DFT results

With DFT-HSE06, we obtain for Ba$_2$LaNbO$_6$ (space group I4/m, #87) (under uniaxial strain of +1.6% in the [100] direction) (remark: without LO-TO splitting) a highest Γ-point phonon frequency of 781 cm⁻¹.